DFT results

formula, case, method, nuclear quadrupole coupling constant (NQCC) of gallium-69 [MHz], spin-up minus spin-down electron count in the atom's Voronoi cell [electrons]
hexagonal GaN, "substitutional Sn on the Ga site paired with interstitial F, charge +1, spin 1/2, about C1 symmetry, nucleus: Ga with 4 N at 1.95 to 1.96 Å, 2.68 Å from the atom with the most spin", PBEsol on HSE06 geometries, -2.84, 0.000